Relaxed structures from a DFT study of these cases:
- N on Si's site with added H near the interface of SiO2 on Si(001) (model 3)
- N on Si's site near the interface of SiO2 on Si(001) (model 3)

They can include metastable forms and reference structures, such as a clean host or a free molecule. Learned potentials proposed many of the starting structures, and made any amorphous part.

A periodic cell (H6NO69Si132, net moment 1 μB), relaxed in r2SCAN:
208
Lattice="10.8886 0 0 0 10.8886 0 0.5359 0.1607 30.0152" pbc="T T T"
O 8.347 2.675 0.243
O 2.836 8.165 0.151
Si 4.429 4.098 0.635
Si 1.683 7.075 0.611
Si 3.953 9.29 0.625
Si 1.311 1.257 0.722
Si 9.163 9.076 0.745
Si 7.269 1.541 0.773
Si 9.465 3.743 0.828
Si 7.48 7.344 0.774
Si 2.845 5.387 1.855
Si 5.6 8.18 1.94
Si 8.355 5.481 1.973
Si 0.115 8.178 1.973
Si 2.85 10.886 1.979
Si 5.702 2.748 2.058
Si 8.317 10.816 2.098
Si 0.068 2.586 2.181
Si 4.257 1.352 3.33
Si 1.518 4.052 3.324
Si 4.249 6.733 3.269
Si 7.024 4.116 3.414
Si 9.744 6.752 3.382
Si 1.483 9.526 3.359
Si 6.865 9.529 3.412
Si 9.658 1.226 3.521
Si 2.885 2.702 4.693
Si 0.191 5.39 4.745
Si 5.592 5.43 4.718
Si 2.876 8.112 4.656
Si 8.301 8.124 4.692
Si 8.328 2.679 4.786
Si 0.167 10.805 4.823
Si 5.558 10.89 4.772
Si 1.536 1.333 6.089
Si 6.947 1.324 6.14
Si 9.725 4.022 6.117
Si 4.245 4.057 6.07
Si 1.541 6.768 6.087
Si 6.957 6.775 6.088
Si 9.653 9.444 6.113
Si 4.206 9.477 6.078
Si 8.327 5.387 7.429
Si 5.583 8.128 7.449
Si 2.865 10.849 7.447
Si 0.195 2.664 7.489
Si 5.593 2.712 7.452
Si 2.902 5.411 7.455
Si 0.136 8.095 7.451
Si 8.307 10.804 7.491
Si 4.24 1.338 8.78
Si 9.687 1.296 8.822
Si 1.591 4.019 8.833
Si 6.966 4.055 8.817
Si 9.682 6.715 8.813
Si 4.24 6.777 8.846
Si 1.488 9.483 8.791
Si 6.945 9.418 8.869
Si 0.187 5.37 10.139
Si 5.575 10.874 10.124
Si 2.971 2.686 10.234
Si 8.318 2.678 10.168
Si 5.614 5.407 10.198
Si 8.276 7.964 10.236
Si 2.838 8.151 10.179
Si 11.032 10.812 10.185
Si 1.546 1.317 11.494
Si 6.93 1.312 11.5
Si 9.733 4.014 11.468
Si 1.513 6.722 11.524
Si 9.642 9.379 11.472
Si 4.181 9.592 11.489
Si 4.38 4.051 11.645
Si 6.9 6.629 11.743
Si 11.087 2.692 12.822
Si 10.876 7.941 12.848
Si 5.539 8.243 12.802
Si 8.25 10.745 12.751
Si 2.962 5.457 12.903
Si 2.871 10.924 12.944
Si 5.864 2.754 13.049
Si 7.441 5.365 13.838
Si 9.632 1.246 13.959
N 7.207 3.585 13.959
Si 1.367 9.408 14.075
Si 1.561 4.079 14.179
Si 4.198 7.018 14.228
Si 6.877 9.521 14.242
Si 4.27 1.461 14.376
Si 9.494 6.646 14.39
Si 8.23 2.652 15.131
Si 10.901 10.764 15.342
Si 2.728 8.254 15.536
Si 11.085 5.376 15.574
Si 5.839 6.015 15.561
Si 3.037 3.037 15.714
Si 8.256 8.241 15.668
Si 5.556 10.888 15.676
O 1.088 0.889 16.061
Si 9.93 3.607 16.538
Si 4.311 4.699 16.721
Si 7.248 1.225 16.785
Si 1.79 6.576 16.859
Si 3.947 9.678 16.909
Si 9.418 9.831 16.861
Si 0.735 2.058 17.134
O 2.217 2.749 17.165
O 8.405 0.17 17.314
O 3.108 5.693 17.289
Si 6.879 7.272 17.304
H 3.078 10.666 17.609
H 9.413 3.968 17.87
O 5.073 4.12 18.038
O 6.821 2.128 18.075
O 1.079 7.196 18.19
O 10.019 9.061 18.188
Si 5.343 8.629 18.417
O 11.136 1.328 18.494
Si 6.336 3.485 18.807
O 7.562 4.545 18.929
O 9.547 6.503 18.912
Si 10.624 7.726 18.909
Si 7.97 6.114 19.13
O 5.949 9.92 19.256
O 4.768 7.594 19.566
Si 10.89 1.314 20.089
O 5.83 3.128 20.284
O 11.051 8.178 20.402
O 9.308 1.258 20.491
O 0.66 2.669 20.64
O 7.727 6.417 20.723
Si 5.629 10.476 20.748
O 0.67 10.836 20.675
O 4.612 0.839 20.774
O 3.252 3.051 20.954
Si 4.702 2.405 21.178
Si 4.575 7.73 21.174
Si 10.914 9.495 21.331
O 1.58 5.031 21.392
O 7.015 10.995 21.373
Si 1.779 3.409 21.53
O 3.049 7.325 21.515
Si 8.586 0.307 21.601
O 4.939 9.262 21.581
O 9.325 9.755 21.556
O 5.531 6.737 22.012
Si 7.033 6.166 22.172
Si 2.323 6.127 22.323
O 7.006 4.596 22.604
O 5.21 2.599 22.705
O 0.752 9.232 22.742
O 1.538 2.862 23.029
O 8.779 0.956 23.062
O 3.453 5.281 23.117
O 1.327 6.759 23.418
O 7.761 6.99 23.362
Si 6.217 3.538 23.558
H 2.001 3.258 23.774
Si 0.673 8.144 23.931
O 10.04 7.829 24.301
O 7.205 2.572 24.396
Si 8.087 1.215 24.492
O 5.356 4.393 24.635
Si 3.923 5.128 24.645
Si 8.613 7.249 24.713
O 7.174 10.812 24.912
O 1.423 8.72 25.223
O 2.77 4.186 25.303
O 4.036 6.574 25.342
O 9.296 1.447 25.541
O 8.774 5.84 25.516
O 7.945 8.371 25.679
O 5.429 8.832 25.727
Si 6.875 9.564 25.916
H 2.887 10.653 25.934
O 0.762 2.673 26.15
Si 4.535 7.664 26.432
Si 2.17 9.478 26.437
Si 10.157 2.236 26.648
Si 2.039 3.556 26.601
O 9.375 3.623 26.988
Si 8.984 5.201 26.992
O 3.239 8.405 27.063
O 3.117 2.611 27.346
O 5.286 4.148 27.413
O 6.931 10.183 27.418
O 5.39 6.834 27.544
O 1.084 9.962 27.538
O 1.624 4.782 27.559
O 5.377 1.438 27.74
O 10.182 6.033 27.73
O 7.598 5.367 27.8
O 10.351 1.192 27.883
Si 4.572 2.812 28.014
Si 6.02 5.441 28.093
Si 6.155 0.221 28.492
Si 0.589 5.509 28.56
Si 11.024 10.765 28.573
O 9.926 9.733 29.186
O 1.399 6.696 29.299
O 5.104 10.175 29.301
H 7.733 7.263 29.356
O 7.22 0.91 29.486
O 4.436 3.099 29.604
O 10.941 4.41 29.609
O 5.784 5.341 29.703
H 2.388 2.361 29.758
O 0.972 0.326 29.878

A periodic cell (H6NO69Si132, charge +1), relaxed in r2SCAN:
208
Lattice="10.8886 0 0 0 10.8886 0 0.5359 0.1607 30.0152" pbc="T T T"
O 2.799 8.221 0.157
O 8.307 2.73 0.251
Si 4.403 4.122 0.626
Si 1.647 7.124 0.598
Si 3.923 9.341 0.623
Si 1.283 1.317 0.709
Si 7.243 1.582 0.775
Si 9.418 3.804 0.833
Si 7.444 7.407 0.774
Si 9.14 9.126 0.751
Si 2.815 5.435 1.844
Si 5.568 8.242 1.95
Si 2.824 0.067 1.974
Si 8.309 5.549 1.982
Si 0.087 8.233 1.98
Si 5.673 2.799 2.068
Si 8.299 10.873 2.107
Si 10.923 2.645 2.175
Si 4.217 1.423 3.337
Si 1.476 4.121 3.32
Si 4.205 6.799 3.265
Si 6.965 4.204 3.42
Si 9.7 6.824 3.388
Si 1.445 9.606 3.355
Si 6.829 9.603 3.416
Si 9.621 1.305 3.528
Si 2.844 2.78 4.702
Si 0.153 5.469 4.745
Si 5.534 5.52 4.747
Si 2.842 8.193 4.65
Si 8.266 8.206 4.704
Si 5.524 0.083 4.776
Si 8.285 2.779 4.777
Si 0.134 10.888 4.835
Si 1.496 1.423 6.108
Si 6.905 1.436 6.126
Si 4.177 4.146 6.098
Si 9.674 4.119 6.117
Si 1.502 6.857 6.077
Si 6.908 6.881 6.105
Si 9.613 9.535 6.126
Si 4.163 9.567 6.075
Si 8.279 5.489 7.438
Si 2.834 0.046 7.462
Si 8.273 0.052 7.476
Si 0.137 2.764 7.493
Si 5.55 2.803 7.463
Si 2.822 5.507 7.484
Si 11.003 8.185 7.454
Si 5.544 8.259 7.473
Si 4.192 1.442 8.8
Si 9.649 1.401 8.844
Si 6.923 4.15 8.823
Si 9.634 6.833 8.809
Si 4.192 6.883 8.831
Si 1.457 9.573 8.809
Si 1.46 4.141 8.873
Si 6.888 9.634 8.867
Si 8.264 8.199 10.142
Si 5.539 0.175 10.23
Si 2.879 2.792 10.198
Si 8.28 2.774 10.191
Si 5.572 5.525 10.175
Si 10.927 5.471 10.229
Si 2.815 8.242 10.193
Si 11.011 10.917 10.203
Si 1.528 1.406 11.521
Si 1.454 6.821 11.521
Si 9.605 9.53 11.508
Si 4.178 9.663 11.522
Si 6.894 1.555 11.649
Si 9.55 4.116 11.644
Si 4.267 4.159 11.57
Si 6.942 6.85 11.557
Si 5.563 8.293 12.801
Si 8.19 10.873 12.828
Si 11.068 2.767 12.852
Si 2.871 5.508 12.875
Si 10.891 8.082 12.856
Si 2.891 0.129 12.965
Si 5.738 3.138 13.133
Si 8.026 5.355 13.072
Si 9.637 1.334 14.016
N 6.695 4.493 14.016
Si 1.417 9.479 14.104
Si 1.578 4.072 14.235
Si 4.258 6.944 14.15
Si 6.893 9.537 14.282
Si 4.334 1.539 14.403
Si 9.571 6.716 14.356
Si 5.833 5.577 15.263
Si 10.861 10.756 15.426
Si 2.805 8.228 15.511
Si 11.129 5.401 15.608
Si 8.642 2.425 15.738
Si 8.248 8.166 15.668
Si 5.598 10.918 15.705
Si 3.044 2.959 15.769
O 1.078 0.866 16.11
Si 4.334 4.588 16.694
Si 10.197 3.68 16.878
Si 1.878 6.56 16.873
Si 4.013 9.635 16.897
Si 9.418 9.687 16.948
Si 7.272 1.028 17.055
Si 6.885 6.955 17.137
O 3.224 5.686 17.247
Si 0.868 1.964 17.285
O 2.37 2.584 17.275
O 8.342 10.778 17.565
H 3.133 10.544 17.685
O 5.186 4.028 17.955
O 10.144 8.921 18.194
O 6.781 1.931 18.311
H 9.814 3.99 18.264
O 1.172 7.071 18.251
Si 5.372 8.416 18.321
O 11.215 1.168 18.571
Si 6.348 3.394 18.869
O 7.639 4.382 18.932
O 9.585 6.403 18.912
Si 10.7 7.592 18.956
Si 8.012 5.972 19.101
O 6.029 9.688 19.172
O 4.742 7.427 19.473
Si 10.917 1.156 20.165
O 5.729 3.205 20.324
O 9.323 1.062 20.483
O 11.092 8.04 20.454
O 4.758 0.765 20.626
Si 5.671 10.321 20.64
O 0.629 2.528 20.729
O 7.713 6.313 20.674
O 0.718 10.693 20.745
O 3.213 2.818 21.048
Si 4.532 7.612 21.082
Si 4.718 2.288 21.189
O 7.055 10.741 21.333
O 1.596 4.882 21.413
O 3.017 7.187 21.443
O 4.853 9.166 21.438
Si 10.968 9.35 21.403
Si 8.602 0.132 21.617
Si 1.761 3.264 21.613
O 9.383 9.604 21.64
O 5.515 6.668 21.935
Si 7.007 6.089 22.133
Si 2.336 6.005 22.315
O 6.975 4.527 22.579
O 5.271 2.441 22.704
O 0.825 9.097 22.801
O 8.75 0.864 23.038
O 1.497 2.777 23.125
O 3.5 5.198 23.098
O 7.705 6.931 23.33
O 1.364 6.628 23.439
Si 6.226 3.451 23.549
H 1.946 3.203 23.863
Si 0.672 7.988 23.968
O 10.018 7.673 24.223
O 7.26 2.542 24.39
Si 8.117 1.174 24.485
O 5.346 4.279 24.629
Si 3.95 5.081 24.639
Si 8.569 7.183 24.678
O 7.192 10.798 24.938
O 2.76 4.21 25.325
O 4.11 6.54 25.302
O 1.328 8.534 25.321
O 9.355 1.419 25.496
O 8.687 5.784 25.505
O 7.959 8.348 25.637
O 5.444 8.823 25.726
H 2.808 10.532 25.819
Si 6.894 9.54 25.924
O 0.774 2.697 26.166
Si 4.562 7.636 26.41
Si 2.138 9.383 26.435
Si 10.171 2.224 26.628
Si 2.054 3.566 26.628
O 9.354 3.589 26.975
Si 8.973 5.17 26.977
O 3.253 8.35 27.046
O 3.139 2.607 27.341
O 5.313 4.147 27.418
O 6.944 10.157 27.434
O 5.425 6.825 27.529
O 1.658 4.771 27.622
O 10.204 6.016 27.645
O 1.113 9.933 27.568
O 5.403 1.442 27.731
O 10.365 1.177 27.859
O 7.628 5.353 27.853
Si 4.593 2.811 28.01
Si 6.041 5.439 28.101
Si 6.166 0.221 28.488
Si 0.58 5.537 28.547
Si 11.04 10.765 28.568
O 9.926 9.756 29.193
O 1.36 6.748 29.288
O 5.093 10.199 29.298
H 7.693 7.325 29.357
O 7.214 0.919 29.5
O 4.441 3.103 29.602
O 10.885 4.483 29.618
H 2.346 2.435 29.749
O 5.768 5.362 29.708
O 0.975 0.358 29.874

A periodic cell (H6NO69Si132, charge +1), relaxed in r2SCAN:
208
Lattice="10.8886 0 0 0 10.8886 0 0.5359 0.1607 30.0152" pbc="T T T"
O 2.821 8.201 0.177
O 8.323 2.713 0.273
Si 4.427 4.106 0.634
Si 1.672 7.103 0.627
Si 3.941 9.324 0.647
Si 1.298 1.306 0.725
Si 7.258 1.564 0.798
Si 7.467 7.391 0.796
Si 9.164 9.111 0.767
Si 9.435 3.784 0.86
Si 2.839 5.41 1.861
Si 2.831 0.045 1.993
Si 8.327 5.532 2.005
Si 0.107 8.213 2
Si 5.587 8.219 1.972
Si 5.686 2.778 2.086
Si 8.315 10.852 2.125
Si 0.044 2.618 2.2
Si 1.496 4.094 3.339
Si 4.228 6.767 3.291
Si 4.228 1.399 3.359
Si 6.984 4.179 3.441
Si 9.722 6.806 3.412
Si 1.463 9.581 3.382
Si 6.849 9.578 3.438
Si 9.633 1.278 3.556
Si 2.857 2.754 4.728
Si 2.862 8.164 4.668
Si 8.284 8.185 4.728
Si 5.539 0.056 4.795
Si 8.303 2.756 4.799
Si 0.175 5.445 4.764
Si 5.552 5.48 4.773
Si 0.15 10.863 4.859
Si 1.508 1.397 6.136
Si 6.911 1.421 6.144
Si 4.192 4.107 6.138
Si 9.702 4.091 6.141
Si 1.524 6.83 6.102
Si 6.934 6.841 6.121
Si 4.184 9.529 6.097
Si 9.625 9.52 6.157
Si 8.285 0.058 7.493
Si 0.162 2.744 7.532
Si 5.553 2.756 7.51
Si 8.299 5.448 7.458
Si 2.843 5.479 7.518
Si 5.569 8.208 7.484
Si 11.018 8.158 7.469
Si 2.848 10.9 7.473
Si 9.663 6.789 8.821
Si 1.47 9.549 8.82
Si 6.905 9.606 8.848
Si 4.196 1.369 8.851
Si 9.645 1.411 8.885
Si 1.506 4.104 8.924
Si 6.939 4.112 8.851
Si 4.231 6.835 8.871
Si 8.308 8.207 10.104
Si 5.614 5.472 10.232
Si 2.836 8.21 10.19
Si 11.024 10.916 10.195
Si 5.537 0.056 10.255
Si 2.929 2.746 10.268
Si 8.255 2.764 10.266
Si 10.951 5.435 10.257
Si 1.505 6.795 11.514
Si 6.948 6.93 11.518
Si 9.647 9.514 11.491
Si 1.487 1.405 11.555
Si 4.146 9.587 11.602
Si 6.878 1.421 11.654
Si 4.375 4.065 11.674
Si 9.524 4.154 11.7
Si 2.892 5.422 12.841
Si 11.027 8.161 12.819
Si 8.209 10.793 12.819
Si 10.959 2.714 12.889
Si 5.538 8.191 12.891
Si 2.829 0.096 12.981
Si 8.231 5.733 13.053
Si 5.695 2.768 13.281
Si 9.52 1.295 14.101
Si 1.49 4.099 14.162
Si 4.372 6.598 14.236
Si 1.479 9.466 14.157
Si 6.858 9.519 14.297
Si 9.736 6.952 14.352
Si 4.183 1.386 14.46
N 6.677 3.537 14.629
Si 6.555 5.319 14.862
Si 8.062 2.639 15.396
Si 10.877 10.758 15.449
Si 2.887 8.075 15.451
Si 11.055 5.415 15.564
Si 2.931 3.006 15.672
Si 8.258 8.226 15.68
Si 5.53 10.846 15.761
O 1.041 0.934 16.136
Si 9.867 3.678 16.593
Si 4.199 4.736 16.641
Si 1.771 6.576 16.846
Si 4.007 9.471 16.911
Si 7.197 1.14 16.976
Si 9.373 9.782 16.985
Si 6.989 6.843 17.098
Si 0.685 2.12 17.192
O 2.172 2.835 17.169
O 3.096 5.69 17.346
O 8.36 0.095 17.486
O 5.329 4.252 17.672
H 3.062 10.331 17.681
H 9.492 4.086 17.957
O 1.089 7.237 18.158
O 6.685 2.028 18.253
Si 5.426 8.307 18.305
O 9.975 8.995 18.289
O 11.122 1.393 18.555
Si 6.269 3.498 18.785
O 9.614 6.409 18.977
Si 10.646 7.669 18.967
O 7.57 4.42 19.068
O 6.072 9.618 19.116
Si 8.035 5.996 19.151
O 4.851 7.321 19.485
Si 10.821 1.242 20.138
O 5.379 3.339 20.098
O 9.231 1.082 20.447
O 11.132 8.097 20.441
O 4.785 0.787 20.469
Si 5.659 10.315 20.549
O 7.714 6.409 20.7
O 0.657 10.77 20.665
O 0.482 2.585 20.811
Si 4.627 2.289 21.078
O 3.074 2.67 21.125
Si 4.547 7.608 21.066
O 4.781 9.194 21.332
O 7.012 10.709 21.314
O 1.596 4.884 21.391
O 3.031 7.166 21.38
Si 10.961 9.42 21.363
Si 8.557 0.124 21.586
O 9.366 9.613 21.585
Si 1.665 3.268 21.662
O 5.529 6.751 22.01
Si 7.017 6.142 22.156
Si 2.327 6.021 22.281
O 5.327 2.453 22.529
O 6.963 4.56 22.528
O 0.815 9.189 22.768
O 8.729 0.826 23.018
O 3.472 5.217 23.09
O 1.371 2.873 23.193
O 1.354 6.698 23.37
O 7.742 6.935 23.364
Si 6.22 3.445 23.46
H 1.861 3.283 23.913
Si 0.689 8.063 23.925
O 10.044 7.745 24.232
O 7.24 2.531 24.31
Si 8.107 1.174 24.462
O 5.311 4.217 24.556
Si 3.945 5.069 24.62
Si 8.614 7.21 24.701
O 7.19 10.806 24.956
O 2.752 4.221 25.329
O 4.158 6.515 25.296
O 1.392 8.597 25.258
O 9.348 1.455 25.461
O 8.759 5.81 25.52
O 7.983 8.361 25.662
O 5.462 8.812 25.736
Si 6.905 9.542 25.941
H 2.87 10.556 25.885
O 0.787 2.685 26.177
Si 4.58 7.618 26.411
Si 2.169 9.392 26.434
Si 10.174 2.22 26.616
Si 2.065 3.559 26.637
O 9.373 3.591 26.979
Si 9.004 5.176 26.991
O 3.258 8.322 27.032
O 3.163 2.603 27.334
O 5.34 4.135 27.411
O 5.432 6.814 27.541
O 6.954 10.148 27.453
O 1.671 4.753 27.644
O 1.113 9.909 27.554
O 5.418 1.427 27.741
O 10.226 6.009 27.686
O 10.351 1.145 27.827
O 7.645 5.359 27.843
Si 4.615 2.803 28.01
Si 6.06 5.429 28.105
Si 6.178 0.211 28.509
Si 0.602 5.517 28.58
Si 11.051 10.756 28.556
O 9.952 9.749 29.212
O 1.387 6.725 29.317
O 5.108 10.188 29.323
H 7.715 7.306 29.379
O 7.227 0.909 29.518
O 4.464 3.097 29.6
O 10.908 4.459 29.647
O 5.795 5.343 29.712
O 1.005 0.38 29.836
H 2.386 2.452 29.806

A periodic cell (H6NO69Si132, charge +1), relaxed in r2SCAN:
208
Lattice="10.8886 0 0 0 10.8886 0 0.5359 0.1607 30.0152" pbc="T T T"
O 8.343 2.68 0.244
O 2.832 8.171 0.153
Si 4.422 4.102 0.624
Si 1.677 7.079 0.6
Si 3.949 9.296 0.617
Si 1.302 1.259 0.712
Si 9.155 9.079 0.734
Si 7.265 1.544 0.763
Si 9.46 3.749 0.821
Si 7.472 7.346 0.766
Si 2.839 5.392 1.848
Si 5.594 8.184 1.934
Si 5.695 2.752 2.05
Si 8.345 5.486 1.969
Si 0.106 8.181 1.964
Si 2.843 10.893 1.972
Si 8.312 10.819 2.09
Si 0.065 2.592 2.175
Si 4.25 1.358 3.32
Si 1.51 4.061 3.315
Si 4.24 6.74 3.261
Si 1.475 9.531 3.347
Si 7.011 4.121 3.408
Si 9.735 6.759 3.375
Si 6.857 9.536 3.403
Si 9.65 1.232 3.51
Si 2.868 8.121 4.649
Si 2.877 2.71 4.684
Si 0.184 5.398 4.737
Si 5.58 5.439 4.714
Si 8.291 8.132 4.686
Si 8.319 2.683 4.778
Si 0.158 10.81 4.814
Si 5.547 10.895 4.764
Si 1.531 1.335 6.076
Si 6.936 1.331 6.13
Si 9.717 4.029 6.104
Si 4.231 4.063 6.065
Si 1.531 6.778 6.077
Si 6.947 6.783 6.079
Si 4.198 9.483 6.071
Si 9.646 9.453 6.106
Si 5.58 2.718 7.445
Si 8.321 5.392 7.417
Si 5.575 8.134 7.444
Si 11.017 8.105 7.446
Si 2.856 10.856 7.444
Si 0.188 2.67 7.478
Si 2.891 5.428 7.452
Si 8.289 10.809 7.484
Si 4.231 1.343 8.776
Si 9.698 1.286 8.805
Si 1.592 4.008 8.824
Si 6.954 4.068 8.8
Si 9.665 6.726 8.798
Si 4.236 6.783 8.842
Si 1.486 9.485 8.787
Si 6.936 9.42 8.865
Si 8.278 2.658 10.148
Si 0.194 5.409 10.132
Si 5.564 10.876 10.12
Si 2.97 2.696 10.242
Si 5.608 5.41 10.198
Si 8.271 7.973 10.235
Si 2.835 8.156 10.178
Si 11.024 10.809 10.189
Si 9.873 3.853 11.326
Si 1.552 1.307 11.483
Si 6.921 1.295 11.509
Si 1.527 6.73 11.541
Si 9.643 9.373 11.476
Si 4.178 9.593 11.487
Si 4.388 4.051 11.65
Si 6.903 6.625 11.738
Si 5.539 8.248 12.809
Si 8.249 10.733 12.753
Si 11.1 2.676 12.879
Si 2.976 5.457 12.91
Si 10.88 7.943 12.858
Si 2.873 10.927 12.963
Si 5.874 2.756 13.054
N 7.236 3.58 13.942
Si 7.442 5.366 13.854
Si 9.623 1.222 13.976
Si 1.376 9.403 14.087
Si 1.581 4.093 14.199
Si 4.207 7.018 14.239
Si 6.882 9.516 14.253
Si 4.282 1.461 14.386
Si 9.506 6.642 14.403
Si 8.238 2.651 15.143
Si 10.912 10.756 15.358
Si 2.736 8.251 15.548
Si 11.091 5.374 15.595
Si 5.844 6.02 15.574
Si 3.047 3.032 15.73
Si 8.263 8.238 15.679
Si 5.561 10.882 15.686
O 1.094 0.902 16.05
Si 9.939 3.601 16.551
Si 4.322 4.696 16.737
Si 7.251 1.22 16.797
Si 1.799 6.577 16.878
Si 3.953 9.676 16.92
Si 9.428 9.826 16.879
Si 0.744 2.051 17.148
O 2.226 2.744 17.175
O 8.411 0.165 17.314
O 3.119 5.692 17.295
Si 6.891 7.267 17.319
H 3.079 10.668 17.606
H 9.405 3.965 17.874
O 5.087 4.115 18.044
O 6.829 2.127 18.08
O 1.087 7.197 18.203
O 10.025 9.053 18.197
Si 5.35 8.63 18.43
O 11.14 1.305 18.492
Si 6.347 3.481 18.823
O 7.573 4.54 18.93
O 9.557 6.497 18.915
Si 10.631 7.721 18.93
Si 7.983 6.106 19.148
O 5.954 9.924 19.256
O 4.772 7.59 19.566
Si 10.899 1.307 20.095
O 5.84 3.124 20.294
O 11.055 8.177 20.417
O 9.317 1.256 20.491
O 0.674 2.669 20.619
O 7.735 6.412 20.733
O 0.68 10.831 20.681
O 4.617 0.839 20.775
Si 5.634 10.477 20.754
O 3.26 3.055 20.948
Si 4.705 2.404 21.188
Si 4.575 7.727 21.177
Si 10.922 9.496 21.349
O 1.582 5.031 21.386
O 7.023 10.993 21.371
Si 1.784 3.41 21.523
O 3.049 7.324 21.51
Si 8.593 0.31 21.608
O 4.944 9.259 21.578
O 9.333 9.759 21.566
O 5.533 6.731 22.006
Si 7.033 6.162 22.182
Si 2.323 6.126 22.322
O 7.006 4.593 22.609
O 5.209 2.598 22.713
O 0.761 9.233 22.756
O 1.537 2.854 23.016
O 8.779 0.966 23.064
O 3.456 5.281 23.114
O 1.329 6.757 23.418
O 7.754 6.992 23.368
Si 6.216 3.538 23.568
H 1.994 3.246 23.767
Si 0.674 8.138 23.94
O 10.039 7.822 24.296
O 7.203 2.572 24.406
Si 8.085 1.216 24.496
O 5.354 4.396 24.639
Si 3.92 5.129 24.644
Si 8.612 7.248 24.717
O 7.175 10.81 24.908
O 1.415 8.707 25.239
O 2.765 4.185 25.297
O 4.027 6.574 25.345
O 9.292 1.443 25.547
O 8.769 5.837 25.517
O 7.949 8.371 25.684
O 5.431 8.829 25.719
Si 6.875 9.562 25.911
H 2.878 10.653 25.925
O 0.758 2.673 26.146
Si 4.534 7.666 26.428
Si 2.17 9.477 26.439
Si 10.155 2.237 26.648
Si 2.035 3.556 26.594
O 9.374 3.623 26.995
Si 8.979 5.2 26.991
O 3.245 8.412 27.067
O 3.11 2.613 27.346
O 5.281 4.152 27.415
O 6.927 10.183 27.415
O 5.389 6.837 27.543
O 1.092 9.965 27.55
O 1.62 4.781 27.556
O 5.374 1.442 27.739
O 10.175 6.035 27.732
O 7.597 5.365 27.806
O 10.354 1.197 27.888
Si 4.566 2.814 28.009
Si 6.017 5.444 28.088
Si 6.152 0.224 28.483
Si 0.586 5.513 28.552
Si 11.022 10.766 28.57
O 9.919 9.732 29.18
O 1.398 6.701 29.292
O 5.101 10.182 29.3
H 7.723 7.262 29.35
O 7.216 0.91 29.483
O 4.428 3.1 29.603
O 10.943 4.421 29.615
H 2.376 2.357 29.741
O 5.778 5.346 29.702
O 0.953 0.321 29.894
